Simulation summary

According to HSE06+BSE, Sr2HgO2Cl2 (space group No. 12) has a binding energy of the lowest direct exciton of 1.409 eV, an energy of the lowest bright exciton of 4.602 eV and a refractive index at 589 nm with excitons of 1.976.

At the HSE06+BSE level, ilmenite-type lithium niobate (-2% (11-20) biaxial strain) shows a binding energy of the lowest direct exciton of 0.908 eV, an energy of the lowest bright exciton of 4.613 eV and a refractive index at 589 nm with excitons of 2.216. In the lab, unstrained LiNbO3 (R3c) shows a refractive index of 2.2 (at 1550 nm).

According to HSE06+BSE, Sr3SeO6 (space group No. 148) (using the Ba3SeO6 cell parameters) has a binding energy of the lowest direct exciton of 1.506 eV.

At the HSE06+BSE level, α-zinc orthovanadate shows a binding energy of the lowest direct exciton of 0.826 eV, an energy of the lowest bright exciton of 3.998 eV and a refractive index at 589 nm with excitons of 2.238.

According to HSE06+BSE, Rb3GaP2O8 (space group No. 12) has a binding energy of the lowest direct exciton of 1.138 eV and a refractive index at 589 nm with excitons of 1.702.

At the HSE06+BSE level, LiHgBiF6 (space group P3) (-0.5% uniaxial strain along [0001]) shows a binding energy of the lowest direct exciton of 1.240 eV, an energy of the lowest bright exciton of 4.457 eV and a refractive index at 589 nm with excitons of 1.928.

At the HSE06+BSE level, RbKAlF5 (space group Pmmm) (+1.5% shear strain between [010] and [100]) shows a binding energy of the lowest direct exciton of 1.752 eV, an energy of the lowest bright exciton of 7.114 eV and a refractive index at 589 nm with excitons of 1.427.

At the HSE06+BSE level, lithium zinc iodide (space group No. 65) shows a binding energy of the lowest direct exciton of 0.441 eV and a refractive index at 589 nm with excitons of 2.347.

At the HSE06+BSE level, hafnium germanate (space group No. 20) shows a binding energy of the lowest direct exciton of 1.408 eV and a refractive index at 589 nm with excitons of 1.629.

According to HSE06+BSE, KBe2BO3F2 (space group No. 155) (-2.25% (10-10) biaxial strain) has a binding energy of the lowest direct exciton of 1.317 eV and a refractive index at 589 nm with excitons of 1.561. In the lab, unstrained KBe2BO3F2 (R32) shows a refractive index of 1.41 (at 400 nm, along c).

According to HSE06+BSE, M-yttrium tantalate (at 3 GPa) has a binding energy of the lowest direct exciton of 0.831 eV, an energy of the lowest bright exciton of 5.338 eV and a refractive index at 589 nm with excitons of 2.165.

At the HSE06+BSE level, AuCuGa2O4 (space group P-6m2) (at 8 GPa) shows a binding energy of the lowest direct exciton of 0.228 eV and a refractive index at 589 nm with excitons of 2.928.

At the HSE06+BSE level, Zr3SiO8 (space group I-42m) shows a binding energy of the lowest direct exciton of 0.736 eV, an energy of the lowest bright exciton of 5.385 eV and a refractive index at 589 nm with excitons of 2.197.

According to HSE06+BSE, Ba2ScTaO6 (space group I4/mmm) (on the lattice of Ba2YTaO6) has a binding energy of the lowest direct exciton of 0.483 eV and a refractive index at 589 nm with excitons of 2.273.

According to HSE06+BSE, zirconium silicate (space group No. 141) has a binding energy of the lowest direct exciton of 0.900 eV, an energy of the lowest bright exciton of 5.841 eV and a refractive index at 589 nm with excitons of 2.037. Experimentally, it has a refractive index of 1.95 (zircon, average value).

According to HSE06+BSE, AlSCl (space group No. 11) has a binding energy of the lowest direct exciton of 1.042 eV, an energy of the lowest bright exciton of 4.364 eV and a refractive index at 589 nm with excitons of 1.956.